Simulation summary

compound  symmetry  functional  remark  result  observed
film of Fm-3m PbS(111) on Cmc2_1 ZrGeTe4(010)  -  r2SCAN+rVV10 with HSE06 band edges  -  valence offset (film less substrate) 0.506 eV; conduction offset (film less substrate) 0.311 eV  -
Fm-3m RbBr(110) on Immm RbO(001)  -  r2SCAN+rVV10  -  work of separation 0.144 J/m²; shortest distance across 3.36 Å; interface dipole -0.00740 eV  -
Fm-3m Al(111)/R-3c Al2O3(0001) interface  -  r2SCAN+rVV10  this method failed a lab check: work of separation  work of separation 1.05 J/m²  -
film of P4_2/mnm ZnSb2O6(100) on Pm-3m KZnF3(100)  -  r2SCAN+rVV10 with HSE06 band edges  -  valence offset (film less substrate) 0.635 eV; conduction offset (film less substrate) -2.93 eV  -
Pm-3n W(100)/P6_3mc AlN(10-10) interface  -  r2SCAN+rVV10  this method failed a lab check: work of separation  work of separation 3.14 J/m²  -
P6_3mc PbI2(0001) [4H polytype]/P6_3/mmc MoSe2(0001) interface  -  r2SCAN+rVV10  -  work of separation 0.230 J/m²; shortest distance across 3.75 Å; interface dipole -0.0562 eV  -
In0.5Al0.1875Ga0.3125As/InAlP (In fraction 0.5625) heterojunction (substrate: InP(001))  -  HSE06 + spin-orbit coupling  -  electron barrier from the first layer into the second 0.496 eV; hole barrier from the first layer into the second 0.412 eV; calculated first layer's gap 0.931 eV; calculated second layer's gap 1.84 eV  -
film of P4/nmm PrOI(001) on P6_3/mmc CuAlO2(10-10)  -  r2SCAN+rVV10 with HSE06 band edges  4f levels left out  valence offset (film less substrate) -0.637 eV; conduction offset (film less substrate) 0.181 eV  -
I4_1/a CaMoO4(001) covered by Fm-3m Ir(100)  -  r2SCAN+rVV10 with HSE06 band edges  this method failed a lab check: a barrier's change between two metals on one substrate  electron barrier 0.855 eV; hole barrier 3.96 eV  -
Fm-3m CdF2(110)/P2_1/c La2Si2O7(011) interface  -  r2SCAN+rVV10  -  work of separation 1.58 J/m²; shortest distance across 2.16 Å; interface dipole 1.79 eV  -
Si0.1875Ge0.8125/Si0.75Ge0.25 on Si0.5Ge0.5(001)  -  HSE06 + spin-orbit coupling  -  electron barrier from the first layer into the second -0.412 eV; hole barrier from the first layer into the second 0.469 eV; calculated first layer's gap 0.812 eV; calculated second layer's gap 0.869 eV  -
Pca21 Bi2MoO6(100) on Pm-3m SrTiO3(100)  -  r2SCAN+rVV10  -  work of separation 1.50 J/m²; shortest distance across 1.94 Å; interface dipole 0.331 eV  -
film of P-3m1 Sm2O2S(0001) on Amm2 BaTiO3(100)  -  r2SCAN+rVV10 with HSE06 band edges  4f levels left out  valence offset (film less substrate) 1.03 eV; conduction offset (film less substrate) 1.44 eV  -
MnFeB2(114) surface  No. 109  r²SCAN  -  surface energy 2.54 J/m²  -
ZnO(10−10)/Sb(0001) interface  -  r2SCAN+rVV10  this method failed a lab check: a work of adhesion's change between two substrates  work of separation 0.570 J/m²; work of adhesion (at most twice the metal's surface energy) 0.575 J/m²; contact angle 24.2 degrees  -
Ta4Ni3B2(10-10) surface  No. 189  r²SCAN  -  surface energy 1.79 J/m²  -
P6/mmm HfB2(10-11)/Cmcm Pd3S(001) interface  -  r2SCAN+rVV10  -  work of separation 3.35 J/m²; shortest distance across 2.21 Å; contact potential -0.810 eV  -
Cmcm ZrGe2(010)/Fm-3m KF(100) interface  -  r2SCAN+rVV10  -  shortest distance across 2.51 Å; interface dipole 3.49 eV  -
β-Al0.5Ga1.5O3/β-AlGaO3 on β-Al0.5Ga1.5O3(001)  -  a dielectric-dependent hybrid + spin-orbit coupling  -  electron barrier from the first layer into the second 0.512 eV; calculated first layer's gap 5.55 eV; calculated second layer's gap 6.19 eV  -
Ni2Si/ZnTe(001) stack  -  r²SCAN  -  interface energy 1.62 J/m²  -
Fm-3m Ag(111) on Pm-3m HfIr3(111)  -  r2SCAN+rVV10  -  work of separation 3.22 J/m²; shortest distance across 2.85 Å; contact potential -0.228 eV  -
Ti2AlN on ZnS(110)  -  r2SCAN with HSE06 band edges  this method failed a lab check: a barrier's change between two contacts on one III–V crystal; this method failed a lab check: a barrier's change between two nitrides or other such compounds on Si or Ge  electron barrier 0.974 eV; hole barrier 2.38 eV  -
Fm-3m Co2FeAl(110) on P41212 SiO2(100)  -  r2SCAN+rVV10 with HSE06 band edges  this method failed a lab check: a barrier's change between two metals on one substrate  electron barrier 3.38 eV; hole barrier 4.18 eV  -
ZrN(100)/WSe2 monolayer  -  r2SCAN+rVV10 with HSE06 band edges  this method failed a lab check: a barrier's change between two contacts, against spectra  electron barrier 0.238 eV; hole barrier 1.51 eV  -
amorphous Hf0.6Nd0.4O1.1N0.47 on 4H-SiC  -  r2SCAN with hybrid band edges  a learned potential made the glass; 4f levels left out  hole barrier 1.04 eV  -
Ag/CdSe(000-1) stack  -  r2SCAN with HSE06 band edges  this method failed a lab check: a barrier's change between two contacts on one III–V crystal; this method failed a lab check: a barrier's change between two nitrides or other such compounds on Si or Ge  electron barrier -0.169 eV; hole barrier 1.58 eV  Ag on CdSe: Schottky barrier for electrons 0.43 eV (300 K, n-type, highest reported value)
P4_2/mnm TiO2(101) covered by P2_1/c MoO2(010), fit 2  -  r2SCAN+rVV10 with HSE06 band edges  this method failed a lab check: a barrier's change between two metals on one substrate  electron barrier 0.909 eV; hole barrier 2.47 eV  -
cubic KTaO3  -  r²SCAN  -  electronic permittivity by r2SCAN 4.91  electronic permittivity 4.592
film of I-42m Ag2BaGeS4(100) on I222 Ag2BaSnS4(010)  -  r2SCAN+rVV10 with HSE06 band edges  -  valence offset (film less substrate) -0.123 eV; conduction offset (film less substrate) 0.183 eV  -
C2/c Nb2O5(100)/R3m MoS2(0001) interface  -  r2SCAN+rVV10  -  work of separation 0.376 J/m²; shortest distance across 3.00 Å; interface dipole 0.188 eV  -
P4/nmm LaCuOS(102) covered by Fm-3m Ir(100)  -  r2SCAN+rVV10 with HSE06 band edges  this method failed a lab check: a barrier's change between two metals on one substrate  electron barrier 1.81 eV; hole barrier 1.05 eV  -
film of Fm-3m NaF(100) on I4_1/a CaMoO4(001)  -  r2SCAN+rVV10 with HSE06 band edges  -  valence offset (film less substrate) -1.46 eV; conduction offset (film less substrate) 2.56 eV  -